Computed values

Within RPBE//rev-vdW-DF2, CH₃CHCH* → CH₃CCH* + H* on Ru(101̄5) is found to have an activation barrier from the adsorbed reactant of 0.16 eV.
Within optB88-vdW//rev-vdW-DF2, dissociation of adsorbed H₂ into 2 adsorbed H atoms on Mo(110) at a F precoverage of 10.7 nm⁻² (1.12 nm² of surface per periodic cell) (remark: the same calculation in rev-vdW-DF2 missed its lab check on clean surfaces' barriers; an adsorbed state may be short-lived; the layer has a lower arrangement that the search missed) is found to have an activation barrier from the adsorbed reactant of 0.30 eV.